DFT results

Q: What does r²SCAN give for a Zn atom (bonded to 4 O; 2.30 Å from the defect) at an O vacancy holding one H (charge -1; as H on metal; the missing O was bonded to 2 Ga and 1 Zn; nearest metals In at 2.0 Å, In at 2.1 Å, In at 2.4 Å, Ga at 2.8 Å and Ga at 3.5 Å) in glassy InGaZnO4 (remark: not checked against measurements; a learned potential made the glass; it may ionize in a larger cell; metals trap two of the electrons, and in HSE06 such forms are almost never as stable as charge +1; without the cell's charged background, about 0.2 eV higher per unit of positive charge; with the core hole its sign may differ)?
A: The Zn 1s BE shift (initial state only) vs. mean Zn BE of the defect-free film is 0.21 eV and the initial-state Zn 1s core-level binding energy shift relative to the same atom in the defect-free structure is -0.30 eV.